- reaction MoCp2Cl2* + H* → MoCpCl2* + CpH* on Mo(110): rev-vdW-DF2 (remark: this method missed its lab check; the barrier may be far too high, as the path may not begin at the reactant's lowest pose; only an estimate, as no saddle converged; further bonds break past the saddle) energy barrier measured from the isolated adsorbed reactants 1.01 eV
- rutile TiO2 (space group P42/mnm), Re on Ti's site, charge 0, spin 3/2, about D2h symmetry, nucleus: Re with 6 O at 2.00 Å, part of the defect and with the most spin: PBEsol on HSE06 geometries (remark: transition-metal guests' couplings missed their lab check; the orbital term is left out, and may be large) anisotropic ¹⁸⁷Re hyperfine constant b (A∥ = a + 2b) -2.64 MHz
- carbon on the oxygen site near the interface of a-SiO2 on a-InGaZnO4, 2.5 Å from interface 2 on the amorphous InGaZnO4 side: r2SCAN (remark: one site in one model; one charge is only metastable; the glass itself may hold the carrier; includes a wider rearrangement of the stack; its depth differs with its charge; the same calculation in HSE06 missed its lab check) ε(0/-1) − E_VBM, a-InGaZnO4 1.72 eV
- clean AlAs(110) surface, neutral S atom on As's site, 1.36 nm² simulation cell: r2SCAN+rVV10 average S–host bond length in the topmost atomic layer 2.34 Å, average bond length between S in the second atomic layer and its host neighbors 2.44 Å, mean S–host bond length d_avg at a site in the third atomic layer 2.47 Å, mean S-host bond length, fourth atomic layer 2.46 Å, mean distance from sulfur in the sixth atomic layer to its bonded host neighbours 2.46 Å
- a single Ti adatom at a close-packed step of Ta(110): transition-state theory on r2SCAN+rVV10 with PBEsol's prefactor (remark: this method missed its lab check on barriers; functionals disagree on its spin; the slab's magnetism may be an artefact; the prefactor is assumed, and may be tenfold off) exchange rate per path for step descent at 25 °C 200 s⁻¹, exchange rate per path for step descent at 100 °C 21000 s⁻¹, exchange rate per path for step descent at 250 °C 4.2e+06 s⁻¹, exchange rate per path for step descent at 400 °C 8.1e+07 s⁻¹
- α-cristobalite SiO2(101) with 4.9 Q³ silanols/nm², N atom (bonded to 2 C and Al; accepting an H bond from O; one of 3 alike) of intact adsorbed Al(NEt2)3, adsorption density 0.61 nm⁻²: r2SCAN on r2SCAN+rVV10 geometries (remark: at best metastable, as a reacted form is lower) Bader charge on N in the ground state -1.43 e, atoms-in-molecules (AIM) charge on N with the core vacancy present and its charge counted -1.28 e, Bader electrons gained by the adsorbate upon core-hole creation (overestimates the charge transfer) 0.11, difference between the highest and lowest initial-state N 1s shifts of like atoms 0.55 eV
- H-Ge(100) surface (2×1, 1 H on each dimer atom), etch step (*Ge)2(*GeH)Ge(OH) + HF(g) → (*Ge)(*GeH)GeF(OH) + *GeH (HF breaking the Ge-Ge back bond), lateral cell size: 1.28 nm²: r2SCAN+rVV10 (remark: its k-points omit Γ, so the gap may be too wide) highest occupied level of the slab relative to the vacuum level before reaction -4.93 eV, lowest unoccupied orbital energy of the initial slab on the absolute vacuum scale -3.55 eV
- LaF3(0001), ligand transfer F* + Zn(acac)2 → acac* + ZnF(acac), which hands acac to a top La atom (originally bonded to 9 F), 1.33 nm² cell: r2SCAN+rVV10 (remark: this method missed its lab check on barriers; a higher saddle may lie on the way; a lower path may exist) intrinsic activation energy (relative to the adsorbed reactant) 1.04 eV, relative energy of the transition state, with the separated reactants as zero -0.96 eV, reverse activation barrier relative to the adsorbed products 0.19 eV, highest overall barrier between any state and a later state, with the desorption step counted 2.74 eV
- In2O3 with an amorphous structure, reaction In-O + NH3 → In-NH2 + H-O of one molecule with one In-O bond, transition state at a representative In–O bond (2.24 Å), attacked In environment 6 O, leaving O environment 4 In at 99°, 100° and 103° to the bond: r2SCAN+rVV10 (remark: a learned potential made the glass; other bonds change too; the attacked bond doesn't fully break) partial charge of the attacked indium from Bader analysis 1.88 e, QTAIM charge of the leaving O atom -1.30 e, atoms-in-molecules (AIM) net charge of the molecule's nitrogen -1.35 e, Bader charge of the transferred hydrogen 0.57 e
- gaseous SbBr3, name: antimony tribromide: binary-encounter-Bethe (BEB) theory on G0W0 levels//ωB97X-D3(BJ) (remark: not checked against measurements) total electron-impact ionization cross section Q_ion(100 eV) 15.9 Å², total electron-impact ionization cross section Q_ion(200 eV) 11.7 Å², total electron-impact ionization cross section Q_ion(500 eV) 6.43 Å², total electron-impact ionization cross section Q_ion(1000 eV) 3.79 Å²
- CuZn (space group Pm-3m), in tension along [111], other stresses relaxed: r2SCAN (remark: past the first instability in r2SCAN) relative change in volume ΔV/V0 under 20% tensile strain 10.1 %
- H-terminated GaN(000-1), reaction B(C2H5)3(g) + H* → B(C2H5)2* + C2H6(g) (exchange with a surface group; the molecule's C atom bonds to the surface group's H atom, and the rest of the molecule stays on the surface) at a surface N atom, 0.75 ML H coverage, 1.05 nm² surface cell: transition-state theory on rev-vdW-DF2//r2SCAN+rVV10 (remark: not checked against measurements) log₁₀ of the first-order rate constant for reaction from the adsorbed state, in s⁻¹, at 700 °C 2.1, log₁₀ of the first-order rate constant for reaction from the adsorbed state, in s⁻¹, at 900 °C 3.9, log₁₀ of the first-order rate constant for reaction from the adsorbed state, in s⁻¹, at 1100 °C 5.2